First-principles data

HfO2 (Pca21), F on O's site next to Zr on Hf's site, charge 0, spin 1/2, on the O site with 3 Hf at a mean 2.10 Å, about C1 symmetry, nucleus: Hf with 7 O at 2.05 to 2.20 Å, 3.35 Å from the atom with the most spin by PBEsol on HSE06 geometries (remark: hardly checked against measurements for such a metal; the electron may be partly the host's own; the isotropic part lacks core polarization) → isotropic ¹⁷⁷Hf hyperfine coupling a -4.33 MHz, axial ¹⁷⁷Hf hyperfine coupling b (A∥ = a + 2b) 1.54 MHz